[r²SCAN] Y5Ni2Bi in #69: lattice constant a = 10.92 Å, lattice constant b = 10.92 Å, lattice constant c = 13.44 Å
[HSE] (110)-oriented ordered Sr0.75Ca0.25S surface in #123, 11.8 Å film: electron affinity = 1.7 eV
[r²SCAN] Al4B3As7 in #44: lattice constant a = 3.706 Å, lattice constant b = 25.99 Å, lattice constant c = 5.430 Å
[DFT-LDA] Co2ZnSi in Cmmm: density of states within about 0.4 eV of the Fermi level = 0.496 states/eV per atom
[DFT-LDA] Sr3GeO in #74, Bi_Ge center, 1 in 8 (remark: doubtful: it includes the strain energy of another functional's geometry): substitution energy = -0.6 eV
[GGA-PBEsol] Mn3Co in #123 (remark: doubtful): lowest optical phonon at the zone centre (negative if imaginary) = 204.8 cm⁻¹
[HSEsol] CaCu2Zn3 in #191, Y_Ca center, 1 in 6: density of states within about 0.4 eV of the Fermi level = 0.379 states/eV per atom
[DFT-LDA] Mg5Zn2In in #69, O_i× center, 32-atom cell, from the pure elements (remark: doubtful: it includes the strain energy of another functional's geometry): defect formation energy = -4.3 eV
[rev-vdW-DF2] PbClBr in Pnma, (110) surface, 5.9 Å film: ionization potential = 6.8 eV
[r²SCAN] IrSi in #14: shortest distance between two atoms = 2.395 Å
[r²SCAN] (001)-oriented Sr3Cu2Ge3 surface in #63, 7.9 Å film: work function = 3.6 eV
[r²SCAN] (11-20)-oriented ZrNb3Al2C2 surface in #156, 6.3 Å film: surface energy = 2.5 J/m²